{"compound": "gaseous TeMe(iBu)", "method": "PBE0-D3(BJ)", "dipole moment [D]": 1.50, "HOMO level [eV]": -5.65, "calculated HOMO-LUMO separation [eV]": 5.19, "ZPVE [kJ/mol]": 416.5, "standard absolute molar entropy, 298 K [J/(mol K)]": 400, "wavenumber of the strongest IR-active mode in the harmonic approximation [cm⁻¹]": 3121}
{"compound": "an isolated pair of neutral Os and Bi atoms", "system": "lowest electronic state found, positive if the Bi end is positive", "method": "scalar-relativistic r2SCAN", "dipole moment at a separation of 1 Å [D]": 2.27, "dipole moment at a separation of 1.1 Å [D]": 1.58, "dipole moment at a separation of 1.2 Å [D]": 1.30, "dipole moment at a separation of 1.3 Å [D]": 1.36, "dipole moment at a separation of 1.4 Å [D]": 1.27, "dipole moment at a separation of 1.5 Å [D]": 1.25}
{"compound": "gaseous SnMe3(OPh)", "system": "name: trimethyl(phenoxo)tin", "method": "ωB97M-V without VV10//ωB97X-D3(BJ)", "dipole moment [D]": 2.97}
{"compound": "free pair of neutral manganese and copper atoms", "system": "lowest state identified, negative values mean the copper end is negative", "method": "scalar-relativistic r2SCAN", "dipole moment at a separation of 0.6 Å [D]": -2.14, "dipole moment at a separation of 0.7 Å [D]": -2.84, "dipole moment at a separation of 0.8 Å [D]": -3.29, "dipole moment at a separation of 0.9 Å [D]": -3.63, "dipole moment at a separation of 1 Å [D]": -3.57, "dipole moment at a separation of 1.1 Å [D]": -3.25}
{"compound": "gaseous ReO(NMe2)", "system": "name: (dimethylamido)oxorhenium", "method": "ωB97M-V without VV10//ωB97X-D3(BJ)", "dipole moment [D]": 5.11}
{"compound": "gaseous As(NHtBu)3", "method": "PBE0-D3(BJ)", "dipole moment [D]": 0.67, "HOMO level [eV]": -5.60, "calculated HOMO-LUMO separation [eV]": 5.36, "ZPVE [kJ/mol]": 1090.7, "standard absolute molar entropy, 298 K [J/(mol K)]": 621, "wavenumber of the strongest IR-active mode in the harmonic approximation [cm⁻¹]": 3118}
{"compound": "gaseous GaCl3(SMe2)", "method": "PBE0-D3(BJ)", "dipole moment [D]": 6.35, "HOMO level [eV]": -8.48, "calculated HOMO-LUMO separation [eV]": 7.48, "ZPVE [kJ/mol]": 214.6, "standard absolute molar entropy, 298 K [J/(mol K)]": 453, "wavenumber of the strongest IR-active mode in the harmonic approximation [cm⁻¹]": 427}
{"compound": "gaseous ScBr3", "method": "ωB97X-D3(BJ)", "dipole moment [D]": 0.01}
{"compound": "gaseous MoCl(NMe2)", "system": "name: chloro(dimethylamido)molybdenum", "method": "ωB97M-V without VV10//ωB97X-D3(BJ)", "dipole moment [D]": 4.13}
{"compound": "gaseous SeH(SH)", "method": "PBE0-D3(BJ)", "dipole moment [D]": 1.00, "HOMO level [eV]": -7.20, "calculated HOMO-LUMO separation [eV]": 5.70, "ZPVE [kJ/mol]": 45.0, "standard absolute molar entropy, 298 K [J/(mol K)]": 277, "wavenumber of the strongest IR-active mode in the harmonic approximation [cm⁻¹]": 2384}
{"compound": "gaseous W(CO)5(CNMe)", "system": "CNMe: methyl isocyanide", "method": "PBE0-D3(BJ)", "dipole moment [D]": 6.25, "HOMO level [eV]": -6.42, "calculated HOMO-LUMO separation [eV]": 5.02, "ZPVE [kJ/mol]": 234.5, "standard absolute molar entropy, 298 K [J/(mol K)]": 533, "wavenumber of the strongest IR-active mode in the harmonic approximation [cm⁻¹]": 2067}
{"compound": "gaseous ZrEt(NMe2)3", "method": "PBE0-D3(BJ)", "dipole moment [D]": 1.46, "HOMO level [eV]": -5.84, "calculated HOMO-LUMO separation [eV]": 5.52, "ZPVE [kJ/mol]": 806.1, "standard absolute molar entropy, 298 K [J/(mol K)]": 603, "wavenumber of the strongest IR-active mode in the harmonic approximation [cm⁻¹]": 2967}
{"compound": "gaseous TaO2H", "system": "name: hydridodioxotantalum", "method": "ωB97M-V without VV10//ωB97X-D3(BJ)", "dipole moment [D]": 6.31}
{"compound": "free pair of neutral phosphorus and cobalt atoms", "system": "lowest state identified, negative values mean the cobalt end is negative", "method": "scalar-relativistic r2SCAN", "dipole moment at a separation of 1.8 Å [D]": 3.00, "dipole moment at a separation of 2 Å [D]": 3.44}
{"compound": "gaseous Co(iPr-amd)2", "system": "iPr-amd: N,N'-diisopropylacetamidinate", "method": "PBE0-D3(BJ)", "electric dipole moment [D]": 0.12, "HOMO energy [eV]": -5.37, "calculated HOMO/LUMO gap, ΔE(H-L) [eV]": 5.08, "zero-point vibrational energy [kJ/mol]": 1279.4, "S⦵ at 298 K [J/(mol K)]": 775}
{"compound": "an isolated pair of neutral K and Mo atoms", "system": "lowest electronic state found, positive if the Mo end is positive", "method": "scalar-relativistic r2SCAN", "dipole moment at a separation of 0.25 Å [D]": 1.48, "dipole moment at a separation of 0.3 Å [D]": 0.34, "dipole moment at a separation of 0.35 Å [D]": 0.39, "dipole moment at a separation of 0.4 Å [D]": -2.63, "dipole moment at a separation of 0.45 Å [D]": -3.06, "dipole moment at a separation of 0.5 Å [D]": 0.80}